Computed values

With r2SCAN+D4, we obtain for Te substituting for Cl (site 1 of 2) in Cs4AuHCl2 (P2/m) (1 in 8) a substitution energy of 3.38 eV.
Calculations on a neutral Ge interstitial in CaPt4Ge2 (P42/mnm) (28-atom cell, from the pure elements) with HSE06 (remark: doubtful: it includes the strain energy of another functional's geometry) yield a defect formation energy of 2.06 eV.
With LDA, we obtain for the neutral C interstitial in Co8Ni (I4/mmm) (27-atom supercell, Ni-rich conditions) (remark: doubtful: it includes the strain energy of another functional's geometry) a defect formation energy of -0.18 eV.
Calculations on Ca4Ag2ZnGa (R-3m) with GAM (remark: doubtful: it includes the strain energy of another functional's geometry) yield an energy of formation of -0.13 eV/atom.
Calculations on BaMoF6 (R-3) with GGA-PBEsol (remark: without LO-TO splitting) yield a top optical phonon of 621 cm-1.
With GGA-PBEsol, we obtain for NaLiInGaS4 (I-4) a mean electron mass of 0.30 m_e.
With r²SCAN, we obtain for a Re dopant on a W site (site 2 of 3) in TiW7 (P-4m2) (sublattice concentration 1/28) a lattice constant a of 5.059 Å, a lattice constant c of 5.018 Å, a mean distance from the doped site to its 14 nearest neighbours of 2.930 Å and a change in volume per atom of -0.255 %.
Calculations on the Rb4OBr2 (001) surface (I4/mmm) (8.5 Å thick) with optPBE-vdW yield a surface energy of 0.15 J/m2.
Calculations on Cs2SrSn2Se4 (C2/m) with r2SCAN+D3(BJ)-ATM yield a theoretical smallest direct gap of 1.101 eV.
With vdW-DF-cx, we obtain for Mg4In2AsPN8 (Pm) a volume of 12.8 Å³/atom.
With GGA-PBEsol, we obtain for the Ba2CoB2O6 (100) surface (C2/m) (12.5 Å thick) (remark: not the ground state) a surface energy of 0.66 J/m2.
With GGA-PBEsol, we obtain for Li2TiF6 (P-31m) an elastic constant C44 of 45.87 GPa, a Poisson's ratio (Hill average) of 0.236, a longitudinal speed of sound in a polycrystal of 6.081 km/s, a transverse speed of sound in a polycrystal of 3.576 km/s and an elastic Debye temperature of 545.3 K.
Calculations on a neutral Sc-on-Au antisite (next to 5 Au, 3 Sc and 2 Zr) in ScZr2Au6 (C2/m) (27-atom cell, from the pure elements) with r²SCAN yield a defect formation energy of 0.98 eV.
Calculations on Li9SbAs2 (Immm) with GGA-PBEsol (remark: doubtful) yield a static permittivity of 22.1.
Calculations on the neutral F self-interstitial in LiCaGaF6 (P312) (periodic cell with 27 atoms) with r²SCAN yield a net spin moment of the cell of 1 μB and a largest spin moment on one atom of 0.629 μB.
With GGA-PBEsol, we obtain for a Ga dopant on a Sn site in K2SrSnBr6 (R3) (sublattice concentration 1/4) (remark: doubtful: the moment doesn't fit the electron count, so bands are partly filled on this k-mesh) a net spin moment of the cell of 0.750 μB and a largest spin moment on one atom of 0.263 μB.
Calculations on ZrVMoGe2 (Pmc21) with LAK (remark: doubtful: it includes the strain energy of another functional's geometry) yield an energy of formation of -0.35 eV/atom.
Calculations on TaW5 (C2/m) with HSE06 yield a density of states within about 0.2 eV of the Fermi level of 0.272 states/eV per atom.
Calculations on Sn3Ge2 (Cm) with LDA yield a density of states within about 0.4 eV of the Fermi level of 0.106 states/eV per atom.
With r²SCAN, we obtain for Ta2Mo (I4/mmm) an energy of formation of -0.15 eV/atom.
Calculations on a Cr dopant on a Ti site (3-fold site) in epsilon-TiO (sublattice concentration 1/18) with GGA-PBEsol yield a substitution energy of 2.94 eV.
Calculations on a Ni dopant on a Ga site in WZ GaAs (sublattice concentration 1/18) with LDA (remark: doubtful: it includes the strain energy of another functional's geometry) yield a substitution energy of 1.47 eV.
Calculations on the CsTlCu2Cl4 (100) surface (I222) (7.4 Å thick) with HSE06 yield a theoretical band gap of 4.59 eV.
With GGA-PBEsol, we obtain for Sc3Ga (Pm-3m) a density of states within about 0.2 eV of the Fermi level of 1.545 states/eV per atom and a mean Fermi velocity of 2.030 10⁵ m/s.
With WC, we obtain for the (010) surface of CuGe2P3 (Cc) (5.7 Å film) (remark: doubtful: it includes the strain energy of another functional's geometry) a surface energy of 0.93 J/m2.
Calculations on the Pb4SnSe4Te (010) surface (Cm) (8.7 Å thick) with MACE-MPA-0 (machine-learned potential) yield a surface energy of 0.20 J/m2.
Calculations on the Ti3Ni2 (110) surface (P4/mmm) (8.4 Å thick) with r2SCAN+rVV10 yield a density of states within about 0.2 eV of the Fermi level of 0.854 states/eV per atom.
With r2SCAN+D3(BJ)+SOC, we obtain for an In dopant on a Ge site (site 2 of 7) in Y4Ge7 (P2_1) (sublattice concentration 1/28) (remark: doubtful: it includes the strain energy of another functional's geometry) a substitution energy of 0.62 eV.
With HISS, we obtain for the La3Ni7Cu2 (100) surface (C2/m) (12.3 Å thick) (remark: doubtful: it includes the strain energy of another functional's geometry) a surface energy of 1.31 J/m2.
Calculations on the Mg4NbRh5 (101) surface (P4/mmm) (12.2 Å thick) with LDA yield a theoretical band gap of 0.00 eV.
With r2SCAN+D3(BJ), we obtain for a sheet of WMo2S5Te (Cm) (thickness 1 layer) a cleavage energy of 0.44 J/m2.
With GGA-PBEsol, we obtain for Ba2DySbS6 (Fm-3m) a theoretical band gap of 0.00 eV.